Calculated properties

| Formula | Space group | Case | Theory | Remark | Substitutional energy [eV] |
|---|---|---|---|---|---|
| half-Heusler TiPtGe | F-43m | copper incorporated on the platinum sublattice (Cu_{Pt}), 1 out of 8 | DFT-PBE | - | 2.5 |
| Hf2Si3C5 | P3m1 | boron incorporated on the carbon sublattice (B_{C}) (site 5 of 5), 1 out of 15 | AM05 | doubtful: it includes the strain energy of another functional's geometry | 1.5 |
| TaWS4 | - | lanthanum incorporated on the tantalum sublattice (La_{Ta}) in a sheet, 1 out of 6 | DFT-PBEsol | - | 1.6 |
| GaAl5N5P | P3m1 | cadmium incorporated on the aluminum sublattice (Cd_{Al}) (site 2 of 5), 1 out of 15 | PET-MAD-S 1.6 (machine-learned potential) | - | 4.0 |
| TaW2Si6 | C2/m | scandium incorporated on the tantalum sublattice (Sc_{Ta}), 1 out of 5 | DFT-PBEsol | - | 0.7 |
| CdHgSeTe | R3m | aluminum incorporated on the cadmium sublattice (Al_{Cd}), 1 out of 7 | DFT-PBEsol | - | -0.1 |
| BiTaN2S | P-6m2 | lead incorporated on the bismuth sublattice (Pb_{Bi}), 1 out of 6 | LAK | doubtful: it includes the strain energy of another functional's geometry | -0.3 |
| IrPt3Si4 | Pm | In substituting for Si (site 4 of 4), 1 in 16 | DFT-PBE | - | 1.0 |